Al1 Cr5 (P4/mmm, No. 123), (101) surface, 8.2 Å slab by r2SCAN meta-GGA (remark: doubtful) => density of states within about 0.2 eV of the Fermi level 0.484 states/eV per atom, spin polarisation near the Fermi level -16.27 %, largest spin moment on one atom 3.770 μB
Ir2ZnAl (Fm-3m), (110) surface, 8.5 Å film by HISS+SOC (remark: doubtful: it includes the strain energy of another functional's geometry) => surface energy 2.5 J/m2
V4O9Br (Cm), middle pair by DFT (PBEsol) => lattice constant a 11.41 Å, lattice constant b 7.183 Å, lattice constant c 11.23 Å, shortest distance between the two Br atoms 4.891 Å
Ni5 O8 (C2/m, No. 12), (100) surface, 13.5 Å slab by r2SCAN+rVV10 (remark: not the ground state) => ionization energy 5.5 eV
Ac1 N4 P1 Zn2 (I-42m, No. 121), O at the N position (O_{N}), 1 out of 16 by DFT (PBEsol) => substitution energy -1.2 eV
Al2 Ga3 In2 N7 (Cm, No. 8), neutral N vacancy (V_{N}) (next to 2 Al, 1 Ga and 1 In), 42-atom simulation cell, with respect to the elemental phases by mBEEF (remark: doubtful: it includes the strain energy of another functional's geometry) => defect formation energy 4.2 eV
SnO₂ (tin dioxide) (P-3m1, No. 164), two-dimensional crystal, 1-layer by r2SCAN meta-GGA => electron affinity 5.4 eV; vs experiment: SnO2 (P42/mnm): electron affinity 5 eV
Ga2 Ge1 Si1 Sr3 (C2, No. 5), Zn at the Ge position (Zn_{Ge}), 1 out of 5 by DFT (PBEsol) => substitution energy 1.3 eV
Hf1 Mo1 N1 (P4/nmm, No. 129) by r2SCAN meta-GGA => energy of formation -1.3 eV/atom
Co1 Pt2 Rh6 (C2/m, No. 12), (100) surface, 21.6 Å slab by r2SCAN+rVV10 => density of states within about 0.2 eV of the Fermi level 1.264 states/eV per atom, spin polarisation near the Fermi level 2.04 %, largest spin moment on one atom 2.351 μB
Ag5 La4 Sr1 (P4/mmm, No. 123), (110) surface, 8.0 Å slab by r2SCAN meta-GGA => density of states within about 0.2 eV of the Fermi level 0.982 states/eV per atom
Sr2FeAuO6 (R-3), (11-20) surface, 8.4 Å film by HSEsol (remark: not the ground state) => net moment 0.3 μB/atom
orthorhombic ruthenium diboride, Al at the B position (Al_{B}), 1 out of 16 by DFT (PBEsol) => density of states within about 0.4 eV of the Fermi level 0.272 states/eV per atom
RbMnSe2 (I-4m2), (100) surface, 3.9 Å film by DFT (PBEsol) => mean distance to the nearest neighbour 2.528 Å, distance between the film's outermost nuclei 4.720 Å, shortest distance between two atoms 2.221 Å
Au1 Bi2 Sr1 (P4/nmm, No. 129), (100) surface, 9.5 Å slab by DFT (PBEsol) => work function 3.5 eV
Cd6 S1 Te5 (P3m1, No. 156), neutral F interstitial (Fᵢ), 36 atoms/cell by r2SCAN+D4 => calculated widest gap near the Fermi level 1.228 eV, calculated gap between filled and empty levels 0.000 eV